DFT results

When a (001)-oriented surface of monoclinic BaTiO3 (C2/m, No. 12) (18.1 Å film) is calculated with hybrid DFT (HSE06), the mean distance to the nearest neighbour is 1.973 Å, the distance between the film's outermost nuclei is 16.84 Å and the shortest distance between two atoms is 1.692 Å.
When a (110)-oriented surface of orthorhombic Ba4P2O (Cmce, No. 64) (9.7 Å film) is calculated with DFT (r2SCAN), the electron affinity is 1.31 eV.
When Ni2AlGe3 (C2221) is calculated with WC, the density of states within about 0.4 eV of the Fermi level is 0.278 states/eV per atom.
When Y2PdGa2 (C2/m) is calculated with hybrid DFT (HSE06) (remark: doubtful: it includes the strain energy of another functional's geometry), the formation energy is -0.92 eV/atom.
When trigonal CaMg5Se6 (P31m, No. 157) is calculated with DFT (r2SCAN) (remark: doubtful: the cell and its end members may not have kept one structure), the energy of mixing from MgSe and CaSe in the P63mc structure is 32.23 meV/atom.
We ran HSE03 on a neutral selenium-on-bismuth antisite (site 1 of 2) in parkerite-type Ni3Bi2Se2 (28-atom cell) and found that its density of states within about 0.4 eV of the Fermi level is 0.287 states/eV per atom.
When monoclinic Pt2SSe2Te (Cm, No. 8) is calculated with MS0, the density of states within about 0.4 eV of the Fermi level is 0.193 states/eV per atom.
When cubic MgRuRhSi (F-43m, No. 216) is calculated with DFT (PBEsol), the density of states within about 0.4 eV of the Fermi level is 0.387 states/eV per atom.
When germanium at the gallium position (next to 1 In and 3 Se) in trigonal In4Ga2TeSe5 (P3m1, No. 156) (1 in 6) is calculated with r2SCAN+D3(BJ), the lattice constant a is 4.008 Å, the lattice constant c is 25.05 Å, the mean distance from the doped site to its 4 nearest neighbours is 2.655 Å and the change in volume per atom is 0.817 %.
When a (001) film of NiAu2Zn2 (about 11 Å thick (on the ordered crystal's own axes), with Cu for the outermost Zn) is calculated with MS-B86bl, the work function is 4.67 eV.
We ran r2SCAN+rVV10 on the neutral iodine vacancy in trigonal TlMnAsI6 (P312, No. 149) (27-atom cell) and found that its net spin moment of the cell is 16 μB and its largest spin moment on one atom is 4.615 μB.
When a (10-10)-oriented surface of hexagonal La3Pt2NiIn3 (P-62m, No. 189) (6.6 Å film) is calculated with HISS, the work function is 2.61 eV.
When cubic Sc2CrH6 (Fm-3m, No. 225) is calculated with hybrid DFT (HSE06), the volume is 7.7 Å³/atom.
We ran DFT (r2SCAN) on molybdenum at the copper position in chalcopyrite CuAlS2 (1 in 8) and found that its theoretical widest gap near the Fermi level is 1.075 eV and its theoretical gap between filled and empty levels is 1.075 eV. Measurements on undoped CuAlS2 (chalcopyrite, I-42d) find a band gap of 3.49 eV.
We ran DFT (PBEsol) on a (110) film of Ba2SrZn (about 8 Å thick, with Ca for the outermost Ba) and found that its mean distance to the nearest neighbour is 3.406 Å, its height between the outermost atoms is 5.445 Å and its distance from a replaced site to the nearest atom of the rest of the film is 3.165 Å.
When orthorhombic SrEu3Mg4Bi8 (Amm2, No. 38) is calculated with DFT (PBEsol), the bulk modulus is 37 GPa.
We ran hybrid DFT (HSE06) on monoclinic Ba2SbSnP (P2_1/m, No. 11) and found that its volume is 37.8 Å³/atom.
We ran SG4 on a (010)-oriented surface of monoclinic MgZn3S4 (Cm, No. 8) (3.8 Å film) (remark: doubtful: it includes the strain energy of another functional's geometry) and found that its surface energy is 0.38 J/m2.
We ran DFT (LDA) on the neutral copper vacancy (7-fold site) in trigonal MgCuAs (P3m1, No. 156) (54-atom cell) (remark: doubtful: the average over energy may be far from the value at the Fermi level itself, and can even change the other way) and found that its density of states within about 0.4 eV of the Fermi level is 0.096 states/eV per atom.
When tellurium at the chlorine position (site 1 of 2) in triclinic CuGaCl2I2 (P1, No. 1) (1 in 12) is calculated with r2SCAN+D4, the net spin moment of the cell is 1 μB and the largest spin moment on one atom is 0.329 μB.
We ran DFT (PBEsol) on a (110)-oriented surface of cubic Au2Al (Fm-3m, No. 225) (8.5 Å film) and found that its theoretical band gap is 0.00 eV. When bulk Au2Al (phase not stated) is measured, the band gap is 0 eV (metallic, no gap).
When a sheet of monoclinic W3MoS8 (Pm, No. 6) (1 layer) is calculated with TM, the ionization energy is 5.80 eV.
When trigonal Li2ReBr6 (P-31m, No. 162) is calculated with DFT (PBEsol) (remark: not the ground state; doubtful), the hole mass (harmonic mean over directions) is 1.446 m_e.
When hexagonal Sc2Co3Ga (P6_3/mmc, No. 194) is calculated with DFT (r2SCAN), the net magnetic moment is 0.63 μB/atom.